barium rhodium silicide (BaRhSi₂) (R3̄m, #166) was studied in PET-OMAD-S (machine-learned potential), where its G_VRH equals 35.29 GPa, its VRH-averaged elastic modulus E equals 92.73 GPa, its elastic stiffness coefficient c11 equals 162.7 GPa, its elastic stiffness coefficient c12 equals 109.0 GPa, its elastic stiffness coefficient c13 equals 34.26 GPa and its elastic stiffness coefficient c33 equals 111.4 GPa.
Within PET-OMAD-S (machine-learned potential), SrAg2Al3 (P6/mmm) is found to have a G_VRH of 42.87 GPa, a VRH-averaged elastic modulus E of 107.3 GPa, an elastic stiffness coefficient c11 of 119.2 GPa, an elastic stiffness coefficient c12 of 39.26 GPa, an elastic stiffness coefficient c13 of 45.79 GPa and an elastic stiffness coefficient c33 of 152.2 GPa.
HfGeSe (P4/nmm, #129) was studied in PET-OMAD-S (machine-learned potential), where its G_VRH equals 68.17 GPa, its VRH-averaged elastic modulus E equals 170.4 GPa, its elastic stiffness coefficient c11 equals 184.0 GPa, its elastic stiffness coefficient c12 equals 89.07 GPa, its elastic stiffness coefficient c13 equals 70.46 GPa and its elastic stiffness coefficient c33 equals 193.1 GPa.
Within MACE-MPA-0 (machine-learned potential), Cs₂K₂OI₂ (I4/mmm, #139) is found to have a G_VRH of 5.29 GPa, a VRH-averaged elastic modulus E of 13.67 GPa, an elastic stiffness coefficient c11 of 22.75 GPa, an elastic stiffness coefficient c12 of 9.78 GPa, an elastic stiffness coefficient c13 of 4.12 GPa and an elastic stiffness coefficient c33 of 19.21 GPa.
Al2CO (P-4m2) was studied in PET-OMAD-S (machine-learned potential), where its G_VRH equals 64.25 GPa, its VRH-averaged elastic modulus E equals 167.0 GPa, its elastic stiffness coefficient c11 equals 296.3 GPa, its elastic stiffness coefficient c12 equals 109.9 GPa, its elastic stiffness coefficient c13 equals 134.8 GPa and its elastic stiffness coefficient c33 equals 119.0 GPa.
Sr₂AsCl (R3̄m, #166) was studied in SevenNet-l3i5 (machine-learned potential), where its G_VRH equals 13.36 GPa, its VRH-averaged elastic modulus E equals 35.09 GPa, its elastic stiffness coefficient c11 equals 48.11 GPa, its elastic stiffness coefficient c12 equals 22.63 GPa, its elastic stiffness coefficient c13 equals 22.51 GPa and its elastic stiffness coefficient c33 equals 50.31 GPa.
Ca2ZnAuN (P4/mmm) was studied in SevenNet-l3i5 (machine-learned potential), where its G_VRH equals 31.54 GPa, its VRH-averaged elastic modulus E equals 80.69 GPa, its elastic stiffness coefficient c11 equals 108.0 GPa, its elastic stiffness coefficient c12 equals 22.72 GPa, its elastic stiffness coefficient c13 equals 38.34 GPa and its elastic stiffness coefficient c33 equals 143.1 GPa.
MnRhPtAl (F-43m) was studied in MACE-MPA-0 (machine-learned potential) (remark: doubtful: the cell is unstable against strain in DFT), where its G_VRH equals 35.40 GPa, its VRH-averaged elastic modulus E equals 100.3 GPa, its elastic stiffness coefficient c11 equals 205.5 GPa, its elastic stiffness coefficient c12 equals 196.9 GPa, its elastic stiffness coefficient c44 equals 98.37 GPa and its Poisson's ratio (Voigt–Reuss–Hill average) equals 0.416.
titanium zirconium silicide (TiZrSi₂) (C2/m, #12) was studied in PET-MAD-S 1.6 (machine-learned potential), where its G_VRH equals 38.66 GPa, its VRH-averaged elastic modulus E equals 104.2 GPa, its Poisson's ratio (Voigt–Reuss–Hill average) equals 0.348, its isotropic aggregate VP equals 5.779 km/s, its polycrystalline transverse sound velocity equals 2.793 km/s and its elastic-constant Debye temperature TD equals 368.2 K.
Within PET-OMat-S (machine-learned potential), Sr₂Zn₄AlGaGe₂ (Amm2, #38) is found to have a G_VRH of 34.61 GPa, a VRH-averaged elastic modulus E of 84.73 GPa, a maximum zone-centre phonon frequency ω_max of the modelled cell of 299.4 cm⁻¹, a mixing energy relative to SrZn₂GaGe and SrZn₂AlGe in the I4mm structure of 0.811 meV atom⁻¹, a Poisson's ratio (Voigt–Reuss–Hill average) of 0.224 and an isotropic aggregate VP of 4.250 km/s.
Within PET-MAD-S 1.6 (machine-learned potential), platinum lead selenide (PtPbSe) (Pca2₁, #29) is found to have a G_VRH of 44.72 GPa, a VRH-averaged elastic modulus E of 116.2 GPa, a Poisson's ratio (Voigt–Reuss–Hill average) of 0.299, an isotropic aggregate VP of 3.612 km/s, a polycrystalline transverse sound velocity of 1.934 km/s and an elastic-constant Debye temperature TD of 228.5 K.
Within GGA-PBEsol, Fr2Rb2Ag4TeSe3 (Cm) is found to have a G_VRH of 16.00 GPa, a VRH-averaged elastic modulus E of 40.80 GPa, a maximum zone-centre phonon frequency ω_max of the modelled cell of 178.4 cm⁻¹, a mixing energy relative to FrRbAg₂Te₂ and FrRbAg₂Se₂ in the P3̄m1 structure of 6.346 meV atom⁻¹, a Poisson's ratio (Voigt–Reuss–Hill average) of 0.275 and an isotropic aggregate VP of 2.887 km/s.